formula & symmetry & case & theory & result \\
\hline
Cd2PCl & P3m1, #156 & - & r²SCAN & volume 28.1 Å³/atom \\
InGa3Sb4 & R3m, #160 & - & r²SCAN & volume 30.4 Å³/atom \\
PtCu3Sn4 & P2/m, #10 & -1% (010) biaxial strain & GGA-PBE & lattice constant a 5.167 Å; lattice constant b 4.270 Å; lattice constant c 7.119 Å; density 9.097 g/cm³; mean distance to the nearest neighbour 2.649 Å; shortest distance from Sn to its first shell of neighbours 2.710 Å \\
K3TaO8 & I-42m, #121 & +1.5% (001) biaxial strain & GGA-PBEsol & computed band gap 3.28 eV \\
TiV3O8 & P2/m, #10 & -0.5% (001) biaxial strain & r²SCAN & computed band gap 0.00 eV \\
Ti2SiGeO8 & Immm, #71 & +0.5% (001) biaxial strain & GGA-PBEsol & hole mass (harmonic mean over directions) 1.669 m_e; energy relative to the unstrained cell 0.854 meV/atom; mean in-plane stress, positive in tension 3.392 GPa \\
Au3Ag4In5 & P3m1, #156 & +1% (0001) biaxial strain & PBE+D3(BJ) & density of states within about 0.4 eV of the Fermi level 0.349 states/eV per atom; energy relative to the unstrained cell 1.184 meV/atom; mean in-plane stress, positive in tension 0.802 GPa \\
TaMo5N6 & C2/m, #12 & - & LDA & lattice constant a 14.68 Å; lattice constant b 2.830 Å; lattice constant c 5.635 Å; density 10.57 g/cm³; mean distance to the nearest neighbour 2.146 Å; β of the conventional cell 90.03 ° \\